r²SCAN+rVV10 run on LiInSe2 [R-3m] finished: ε(0) = 25.3; vs observed: LiInSe2 (orthorhombic, Pna21): static permittivity = 8.5